Computed values

[PBE] BaCa3Bi4S8F4, nanosheet (remark: doubtful: the cell and its end members may not have kept one structure): mixing energy relative to isostructural CaBiS2F and BaBiS2F sheets = 11.71 meV per atom